## reaction Mo((CH3)3CN)2(NH3)* → Mo((CH3)3CNH)((CH3)3CN)(NH2)* on Mo/N-terminated β-Mo2N(001)
harmonic transition-state theory on rev-vdW-DF2 results
remark: this method missed its lab check on barriers; the program warned about an electronic state
base-10 logarithm of the forward reaction rate constant in s⁻¹ at 200 °C: 3.4
base-10 logarithm of the forward reaction rate constant in s⁻¹ at 300 °C: 4.9
base-10 logarithm of the forward reaction rate constant in s⁻¹ at 400 °C: 5.9
log₁₀ of the backward rate constant kb (s⁻¹) at 300 °C: 2.3

## bond cleavage in MoF6* forming MoF5* + F* on Si-terminated tetragonal MoSi2(112) after preadsorption of 7.3 F atoms nm⁻², periodic surface cell of 1.24 square nanometres
harmonic transition-state theory on RPBE//rev-vdW-DF2 results
remark: the surface itself rearranges; the layer rearranges into a higher form than its reference, and a lower one may exist; may include a further rebuilding of the surface; the saddle is mainly another motion than the bond's breaking; may be too fast, as any rise to the separated fragments isn't counted
base-10 logarithm of the forward reaction rate constant in s⁻¹ at 200 °C: 5.5
base-10 logarithm of the forward reaction rate constant in s⁻¹ at 300 °C: 6.7
base-10 logarithm of the forward reaction rate constant in s⁻¹ at 400 °C: 7.6

## MoCl5(ads) → MoCl4(ads) + Cl(ads) on Mo(321) at a Cl precoverage of 7.2 nm⁻², periodic surface cell of 1.11 square nanometres
harmonic transition-state theory on RPBE//rev-vdW-DF2 results
remark: the layer rearranges into a higher form than its reference, and a lower one may exist; the barrier may be too high, as the path starts above the reactants' lowest state; no saddle was found on the path; the reactant is unbound in this method, so this means little
base-10 logarithm of the forward reaction rate constant in s⁻¹ at 200 °C: 8.6
base-10 logarithm of the forward reaction rate constant in s⁻¹ at 300 °C: 9.4
base-10 logarithm of the forward reaction rate constant in s⁻¹ at 400 °C: 10.0

## the reaction CH2N* → HCN* + H* on Al/Cu-terminated θ-CuAl2(101)
harmonic transition-state theory on RPBE//rev-vdW-DF2 results
base-10 logarithm of the forward reaction rate constant in s⁻¹ at 200 °C: 3.6
base-10 logarithm of the forward reaction rate constant in s⁻¹ at 300 °C: 5.3
base-10 logarithm of the forward reaction rate constant in s⁻¹ at 400 °C: 6.5
log10 kb (s⁻¹ per site, unit coverages) at 300 °C: 7.2

## CH2C(O)CHC(CH2)O* + O* → CH2C(O)CHC(CH)O* + OH* on Ir(100)
harmonic transition-state theory on rev-vdW-DF2 results
remark: this method missed its lab check on barriers
base-10 logarithm of the per-site forward rate constant in s⁻¹ at 200 °C and unit coverages: 2.5
base-10 logarithm of the per-site forward rate constant in s⁻¹ at 300 °C and unit coverages: 4.3
base-10 logarithm of the per-site forward rate constant in s⁻¹ at 400 °C and unit coverages: 5.6
log10 kb (s⁻¹ per site, unit coverages) at 300 °C: 3.3

## reaction Si2H6* → 2 SiH3* on Ni/Si-terminated NiSi(111) precovered with 1.9 acac per nm², 1.54 nm² cell, acac: acetylacetonate
harmonic transition-state theory on optB88-vdW//rev-vdW-DF2 results
remark: the same calculation in rev-vdW-DF2 missed its lab check on clean surfaces' barriers; the path may rise further; only an estimate, as no saddle converged
base-10 logarithm of the forward reaction rate constant in s⁻¹ at 200 °C: 4.7
base-10 logarithm of the forward reaction rate constant in s⁻¹ at 300 °C: 5.6
base-10 logarithm of the forward reaction rate constant in s⁻¹ at 400 °C: 6.3
log10 kb (s⁻¹ per site, unit coverages) at 300 °C: -2.7
log10 of the probability of reaction per impinging gas molecule at 300 °C, provided the layer does not block it: -4.6

## bond scission in CH3NH* yielding CH3N* + H* on Si-terminated HfSi(210) (axes chosen so that b < c < a)
harmonic transition-state theory on r2SCAN+rVV10//rev-vdW-DF2 results
remark: the same calculation in rev-vdW-DF2 missed its lab check on barriers
base-10 logarithm of the forward reaction rate constant in s⁻¹ at 200 °C: 5.8
base-10 logarithm of the forward reaction rate constant in s⁻¹ at 300 °C: 7.1
base-10 logarithm of the forward reaction rate constant in s⁻¹ at 400 °C: 8.1
log10 kb (s⁻¹ per site, unit coverages) at 300 °C: 0.0

## (CH3)3CNH2(ads) → CH3C(CH2)(CH3)NH2(ads) + H(ads) on MeCp-covered Rh(111) (1.9 MeCp/nm²), periodic surface cell of 1.57 square nanometres
harmonic transition-state theory on RPBE//rev-vdW-DF2 results
remark: may be too fast, as any rise to the separated fragments isn't counted; the reactant is unbound in this method, so this means little
base-10 logarithm of the forward reaction rate constant in s⁻¹ at 200 °C: 1.1
base-10 logarithm of the forward reaction rate constant in s⁻¹ at 300 °C: 3.1
base-10 logarithm of the forward reaction rate constant in s⁻¹ at 400 °C: 4.5